First-principles data

At the DFT-r2SCAN level, an O atom (bonded to 4 Zn at 1.95 to 2.11 Å) in amorphous InGaZnO_x (In/Ga/Zn molar ratio 1/3/6) (quenched structure 6, no defects) (remark: such values missed their lab check; a learned potential made the glass) shows a C_Q (e²qQ/h) of ¹⁷O of 3.48 MHz and an asymmetry ηQ of the quadrupole coupling tensor of 0.30.
At the G0W0@ωB97X-D3(BJ)//ωB97X-D3(BJ) level, gaseous HfCl3(acac) (name: (acetylacetonato)trichlorohafnium) (remark: not checked against measurements) shows a negative of the energy of occupied level 13 relative to vacuum, counted from the highest, degenerate levels grouped of 14.6 eV, a negative of the energy of occupied level 14 relative to vacuum, counted from the highest, degenerate levels grouped of 15.2 eV, a negative of the energy of occupied level 15 relative to vacuum, counted from the highest, degenerate levels grouped of 15.2 eV, a negative of the energy of occupied level 16 relative to vacuum, counted from the highest, degenerate levels grouped of 15.7 eV, a negative of the energy of occupied level 17 relative to vacuum, counted from the highest, degenerate levels grouped of 15.8 eV and a negative of the energy of occupied level 18 relative to vacuum, counted from the highest, degenerate levels grouped of 16.3 eV.
According to RPBE//rev-vdW-DF2, the dissociation of adsorbed Si2H6 into SiH3SiH2* and H* on Ir(211) bearing 1.6 hexafluoroacetylacetonate per nm² (1.82 nm² cell, hfac: hexafluoroacetylacetonate) (remark: it may split as it lands; the reactant is unbound in this method, so this means little) has a transition-state energy relative to the adsorbed reactant of 0.91 eV.
At the DFT-r2SCAN level, an O atom (bonded to 3 Ga; 3.53 Å from the defect) at an O vacancy with two H 4.2 and 7.2 Å away (charge +2; as one H on metal and a hydroxyl; the missing O was bonded to 3 Ga; the metals nearest to the vacant site are Ga at 1.9 Å, Ga at 2.2 Å, Ga at 2.3 Å, Ga at 3.0 Å and Ga at 3.0 Å) in amorphous In-Ga oxide (In:Ga = 1:5) (remark: not checked against measurements; a learned potential made the glass; without the cell's charged background, about 0.2 eV higher per unit of positive charge; with the core hole its sign may differ) shows an initial-state chemical shift of the O 1s binding energy from its mean in the defect-free film of 0.27 eV and an initial-state contribution to the O 1s binding energy shift, referenced to the same atom with no defect present of 0.13 eV.
At the r²SCAN on r²SCAN+rVV10 geometries level, a Sb atom (in C6H18BiClSbSi2; bonded to 2 Si and Bi) of the adsorbed product of the step O-BiCl2* + Sb(SiMe3)3 → O-BiCl(Sb(SiMe3)2)* + SiMe3Cl (earlier: BiCl3 binds at O-H and loses Cl as HCl) on α-cristobalite SiO2(101) slab with single (Q3) silanols at a coverage of 4.9 nm⁻² (adsorbate coverage of 0.61 per nm²) (remark: the product may have lower forms) shows a net Bader charge of the antimony atom in the ground state of -0.50 e.
According to LAK on r²SCAN geometries, an O atom (bonded to 2 In and 1 Ga; 2.74 Å from the defect) at an O vacancy holding two H (charge 0; as two H on metals; the missing O was bonded to 1 In and 2 Ga; nearest metals Ga at 1.9 Å, Ga at 2.0 Å, In at 2.5 Å, In at 3.1 Å and In at 3.3 Å) in amorphous In-Ga mixed oxide with a molar In-to-Ga ratio of 2:1 (remark: such values missed their lab check; a learned potential made the glass) has a C_Q (e²qQ/h) of ¹⁷O of 4.89 MHz.
According to DFT-r2SCAN, Hf-on-Si substitution near the interface between an orthorhombic Hf0.5Zr0.5O2(100) overlayer and amorphous SiO2 (d = 1.0 Å from interface 2 into a-SiO2, local coordination 5 × O) (remark: one site in one model; involves a charge at which the stack's own anions bond to each other; the same calculation in HSE06 missed its lab check) has a trap level Et(+2/0) referenced to EV of orthorhombic Hf0.5Zr0.5O2 of 0.88 eV.
At the r²SCAN+rVV10 level, tetragonal SrTiO3(001) with SrO termination, initially bare, after uptake of 9.9 HCl/nm² (surface unit cell of 1.21 nm²) (remark: a rebuilt layer, which a real surface needn't reach) shows a pre-modification mean Bader charge, lifted surface Sr bonded to 5 added Cl of 1.61 e and a ⟨q_Bader⟩ after modification, lifted surface Sr bonded to 5 added Cl of 1.63 e.
According to DFT-r2SCAN, Ni at the Mo(110)/N-terminated wurtzite AlN(000-1) coincidence interface (most energetically favourable site, 1 impurity atom per 0.84 nm², cell matching 6:5, misorientation 19.5°, strain on AlN 1.4%/-0.6%) (remark: an idealized interface, with no sites tried inside the AlN) has a smallest Ni-Mo spacing around the Ni solute of 2.47 Å, a smallest Ni-N spacing around the Ni solute of 2.70 Å, a smallest Ni-Al spacing around the Ni solute of 2.91 Å, an atoms-in-molecules (AIM) charge of the Ni solute atom of -0.36 e, a Hirshfeld magnetic moment of the Ni solute of 0.00 Bohr magnetons and a Voronoi volume VV of solute Ni of 14.9 Å³.
According to DD-PBE0 on HSE06 geometries, N on O's site next to Y on Hf's site in monoclinic HfO2 (P21/c) (charge -1, spin 1/2, on the O site with 4 Hf at a mean 2.20 Å, about C1 symmetry, nucleus: Hf with 6 O at 2.06 to 2.24 Å and 1 N at 2.22 Å, 2.22 Å from the atom with the most spin) (remark: this charge is never the stable one) has a local spin population from Voronoi analysis of -0.007 electrons.
At the DFT (LDA) level, wz-ZnO with a cation-site Cd concentration of 8.33% (ε = +1% (biaxial), (0001) film, Zn44Cd4O48 SQS supercell, collective wurtzite-to-wurtzite inversion via the layered-hexagonal geometry) (remark: not checked against measurements) shows an energy barrier to polarisation reversal, ΔEb of 209.5 meV per formula unit, an energy difference between the reversed and initial states at fixed dopant positions of 0.0 meV per formula unit and a spontaneous polarization Ps (half the switched charge along c) of 81.6 μC/cm².
At the r²SCAN+rVV10 level, the reaction Si-O + H2 → Si-H + H-O of one molecule with one Si-O bond in amorphous La2Si2O7 (mean over 3 typical bonds) (remark: this method missed its lab check on reaction energies; a learned potential made the glass; the search is unsure in glasses with a metal; at some sites the attacked bond doesn't fully break) shows an E(product) − E(empty glass) − E(free molecule) of 1.57 eV.
According to rev-vdW-DF2, the reaction N2H4* → NH2NH* + H* on Mo(110) precovered with 2.3 (EtCp) per nm² (1.75 nm² cell) (remark: this method missed its lab check on clean surfaces' barriers; the clean surface's cell may differ in width) has a ΔEa,app (covered − clean), with gas-phase reference states of 0.65 eV.
At the PBEsol (partly with r²SCAN force constants) + T-matrix and Boltzmann transport level, the point defect Sr_{Ga} in beta-gallium(III) oxide (1×10²⁰ defects per cm³ on octahedral gallium sites, each of charge -1, ignoring scattering by free electrons and holes, mean over crystal directions) (remark: the same calculation in r2SCAN missed its lab check on dopants that give free carriers) shows a κ_lat at 300 K with the defects modeled as pure mass disorder of 16.8 W/m-K.
At the harmonic transition-state theory on optB88-vdW//rev-vdW-DF2 level, the surface reaction SiH2I2(ad) → SiHI2(ad) + H(ad) on the Si termination of C54-TiSi2(111) in the presence of 8.8 preadsorbed Br atoms per nm² (1.36 nm² surface supercell) (remark: the same calculation in rev-vdW-DF2 missed its lab check on clean surfaces' barriers; the layer has a lower arrangement that the search missed; the barrier may be too high, as the path starts above the reactants' lowest state; the surface itself rearranges; counts from the reactant's rearranged layer; the top may be too high, as its layer is in a higher form than the reactant's; the search may have missed a lower arrangement of the layer; may include a further rebuilding of the surface; the layer is metastable) shows a common logarithm of the reaction probability per surface collision from the gas phase at 300 °C, layer blocking not included of -17.7.
According to r²SCAN+rVV10, a free-standing (001) film of 6 cation layers cut from monoclinic (P21/c) Hf0.5Zr0.5O2 (Hf and Zr in alternate planes, 2×1 cell, bare, doped with 2 Gd for Hf and 1 O vacancy per 53 Å² cell, dopants in the second cation layer at the face with the lower vacuum level before doping) (remark: not checked against measurements; includes a lasting rearrangement of the host) has a dissolution energy of bixbyite Gd2O3 with displaced host cations forming monoclinic HfO2 of 0.495 eV per Gd and a change in the vacuum-level step ΔE_vac due to doping (high-E_vac minus low-E_vac surface, labeled before doping) of 0.57 eV.
According to DFT-r2SCAN, Hf at the Σ13 (320) symmetric tilt grain boundary about [001] in fcc Cu (Γ = 1/0.69 atoms/nm²) (remark: not checked against measurements) has an E(solute at its most stable site on either fracture surface) − E(solute on a substitutional site in bulk Cu) of -0.32 eV.
According to r²SCAN-D4/SMD//B3LYP-D4, InCl2(H2O)–NH2 + H3O⁺(aq) (In–N acid hydrolysis, InN cluster model) (hydrolysis in 1 M etchant with 3 extra explicit solvent waters) (remark: this method missed its lab check; includes the metal's uptake of water; the metal may hold too few waters) has a relative free energy of the product complex (PC) at 25 °C, with the sum of the isolated reactants set to zero of -24.4 kJ/mol.
At the DFT-r2SCAN level, an O atom (bonded to 3 In and 1 Ga; 2.42 Å from the defect) at interstitial H (charge -1; as H on metal; nearest metals In at 1.9 Å, In at 2.1 Å, Ga at 2.3 Å, Ga at 2.6 Å and In at 2.8 Å) in amorphous In-Ga-Zn oxide (In:Ga:Zn = 10:1:1) (remark: such values missed their lab check; a learned potential made the glass; usually not the lowest form at this charge) shows a C_Q (e²qQ/h) of ¹⁷O of -3.90 MHz and an asymmetry ηQ of the quadrupole coupling tensor of 0.89.
At the HISS level, V_{Al}–V_{N} in wurtzite aluminum nitride (N↑ − N↓ equivalent to 1 μB at q = +3 and 0 μB at q = +2, higher-lying local minimum at q = +2) (remark: the spin is unsure; may be a broken-symmetry spin state; such values missed their lab check) shows an E_rel (q = +3, from the q = +2 geometry) of 0.91 eV, a dimensionless Huang–Rhys coupling constant S for the defect relaxing in charge state +3 from its charge +2 geometry of 14, an effective vibrational quantum ħΩ at charge +3 along the generalized coordinate Q between charge states +3 and +2 of 56 meV, an E_rel (q = +2, from the q = +3 geometry) of 0.76 eV, a dimensionless Huang–Rhys coupling constant S for the defect relaxing in charge state +2 from its charge +3 geometry of 12 and an effective vibrational quantum ħΩ at charge +2 along the generalized coordinate Q between charge states +3 and +2 of 57 meV.
At the detailed balance with unit sticking on r²SCAN+rVV10//rev-vdW-DF2 level, Al(Me-amd)Cl2 adsorbed on Al/Cu-terminated η2-CuAl(001) (axes b < c < a) (Me-amd: N,N'-dimethylacetamidinate) (remark: the same calculation in rev-vdW-DF2 missed its lab check on binding energies) shows a log₁₀ of the desorption rate coefficient in s⁻¹ at 200 °C of -2.5, a log₁₀ of the desorption rate coefficient in s⁻¹ at 300 °C of 1.4 and a log₁₀ of the desorption rate coefficient in s⁻¹ at 400 °C of 4.1.
At the B3LYP-D4/C-PCM level, the OH⁻ cleavage TS of the Hf-O bond of the HfO2 cluster model Hf(OH)3-OHf(OH)3 in aqueous solution (6 further explicit waters, etchant at 1 mol/L, hydrolysis; at this point: Hf-O breaks) shows a Hf–O distance to the leaving group of 2.990 Å and an imaginary frequency magnitude of 74 1/cm.
At the r²SCAN-D4//ωB97X-D3(BJ) level, the gas-phase oxidative addition Mo(EtCp)2 + CH3OH → MoH(CH3O)(EtCp)2 (remark: the same calculation in ωB97M-V missed its lab check on activation energies) shows a Δ‡H at 298 K (triplet PES, referenced to separated reactants) of 93.5 kJ/mol.
According to DFT-r2SCAN, the point defect Ir_{Al} in aluminum (Fm-3m) has an Ir site moment, m(Ir) of 0 Bohr magnetons, a relaxation volume of -8.2 Å³ and a nearest Ir–Al separation of 2.76 Å.
At the DFT-HSE06 level, a regular Si atom (as a self-trapping site) near the interface of amorphous HfO2 on amorphous SiO2 (2.9 Å into the amorphous SiO2 from interface 1, at a site bonded to 4 O) (remark: one site in one model; one charge is only metastable; this method missed its lab check; includes rebonding) shows a vertical transition level relative to the a-HfO2 valence band maximum, q = -1 → 0 of 1.92 eV, a Franck-Condon shift in the final state of the -1 → 0 charge transition of 4.36 eV and a configuration-coordinate difference ΔQ between the 0 and -1 charge states of 10.9 amu^½ Å.
At the harmonic transition-state theory on optB88-vdW//rev-vdW-DF2 level, the transfer of one chlorine atom from SiH2Cl2* to the surface, leaving SiH2Cl*, on NiSi(111) (Ni/Si-terminated, 8.6 preadsorbed CO/nm²) (1.16 nm² surface supercell) (remark: the same calculation in rev-vdW-DF2 missed its lab check on clean surfaces' barriers; the surface itself rearranges; the layer rearranges into a higher form than its reference, and a lower one may exist; the barrier may be too high, as the path starts above the reactants' lowest state) shows a log10 of the backward rate constant in site⁻¹ s⁻¹ at 300 °C and unit coverages of -17.6.
At the r²SCAN+rVV10 level, the SnS2/Al2Se3 heterobilayer with polar α-In2Se3-type Al2Se3 (1×1 on 1×1 cells, the polar layer strained to fit) (remark: not checked against measurements) shows a biaxial strain of the α-In2Se3-type Al2Se3 layer of -2.48 %, a size of the electrostatic potential jump across an isolated α-In2Se3-type Al2Se3 layer strained to this lattice of 2.018 V and a biaxial strain Δa/a0 of the SnS2 sheet of 0.00 %.
At the PBE0-D3(BJ)/SMD//B3LYP-D4 level, Ge–Si bond oxidation in Ge(SiH3)(OH)F-SiH3 (SiGe cluster model) by aqueous H2O2 (with 3 extra water molecules treated explicitly, 1 mol L⁻¹ etchant, oxidation via a multistep mechanism) (remark: this method missed its lab check; in ωB97M-V/SMD it lies below a neighboring minimum, so is no barrier from that side) shows a ΔG‡ of TS2 (Ge–Si scission with 2 H transfers, 25 °C) measured from the separated reactants of 58.1 kJ/mol.
At the r²SCAN on HSE06 geometries level, Hf_{La}–V_{La} in hexagonal lanthana (charge -1, spin 1/2, about C1 symmetry, nucleus: La with 7 O at 2.38 to 2.79 Å, 2.57 Å from the atom with the most spin) (remark: this charge is never the stable one; not fully relaxed) shows a local spin population from Voronoi analysis of -0.003 electrons.
According to r²SCAN with a full core hole, an O atom (neighbours Ga at 1.84 Å (which has 4 O), Zn at 1.96 Å (4 O), In at 2.16 Å (5 O), Zn at 2.18 Å (5 O)) in amorphous InGaZnO4 of low density (5.53 g/cm³) (defect-free, quenched sample 6, 1 eV broadening, energy scale calibrated to ZnO's measured peak) (remark: not checked against measurements; a learned potential made the glass) has an O K-edge absorption cross section at the 1st of 2 peaks of 1.21 Mb and a X-ray absorption cross-section σ at the 2nd of 2 O K-edge peaks of 0.43 Mb.
At the PBEsol ΔSCF on r²SCAN geometries level, B_{Ga}–Be_{i} in wurtzite gallium(III) nitride (P6_3mc) (charge 0, atom: B with 3 N at 1.44 to 1.52 Å and 1 Be at 2.00 Å, part of the defect) (remark: such values missed their lab check, which had only other elements; less sure, as charge may have moved towards the hole) shows a B 1s core-level shift with respect to B_Ga in the 0 charge state of -1.14 eV.
According to HSE06 on r²SCAN geometries, an In atom (bonded to 5 O; 3.42 Å from the defect) at an O vacancy holding two H (charge +2; as one H on metal and a hydroxyl; the missing O was bonded to 1 In and 2 Ga; nearest metals Ga at 1.9 Å, Ga at 2.2 Å, In at 2.8 Å, In at 3.4 Å and In at 3.5 Å) in amorphous InGaZnO_x (In/Ga/Zn molar ratio 3/1/1) (remark: such values missed their lab check, which had only other elements; a learned potential made the glass) has a C_Q(¹¹⁵In) of 188 MHz.